First-principles data

With Boltzmann equation in r2SCAN+rVV10, with K's mass set to 85.5, we obtain for K3AuSn4 (Pmmn) (temperature: 300, mass of: K, mass: 85.5) an average lattice thermal conductivity at 300 K (BTE, r2SCAN) with the atomic mass of one element changed of 0.50 W/(m K), a r2SCAN Boltzmann-transport lattice thermal conductivity κ_l along the best-conducting direction at 300 K after mass substitution on one element of 0.78 W/(m K), a minimum over directions of the lattice thermal conductivity κ_l at 300 K from r2SCAN Boltzmann transport with mass substitution on one element of 0.34 W/(m K), a κ_L,max/κ_L,min at 300 K (r²SCAN, BTE, mass of one element modified) of 2.32, an orientationally averaged lattice thermal conductivity κ_l at 300 K with monoisotopic elements and mass substitution on one species (Peierls–Boltzmann equation, r2SCAN) of 0.50 W/(m K) and an average frequency-normalised phonon broadening at 300 K from Boltzmann transport in r2SCAN with a modified mass for one element of 5.14 %. With Boltzmann equation in r2SCAN+rVV10, with S's mass set to 156, we obtain for lisiguangite (BiCuPtS3) (temperature: 300, mass of: S, mass: 156.0) an average lattice thermal conductivity at 300 K (BTE, r2SCAN) with the atomic mass of one element changed of 2.21 W/(m K), a r2SCAN Boltzmann-transport lattice thermal conductivity κ_l along the best-conducting direction at 300 K after mass substitution on one element of 2.71 W/(m K), a minimum over directions of the lattice thermal conductivity κ_l at 300 K from r2SCAN Boltzmann transport with mass substitution on one element of 1.74 W/(m K), a κ_L,max/κ_L,min at 300 K (r²SCAN, BTE, mass of one element modified) of 1.55, an orientationally averaged lattice thermal conductivity κ_l at 300 K with monoisotopic elements and mass substitution on one species (Peierls–Boltzmann equation, r2SCAN) of 2.23 W/(m K) and an average frequency-normalised phonon broadening at 300 K from Boltzmann transport in r2SCAN with a modified mass for one element of 1.13 %.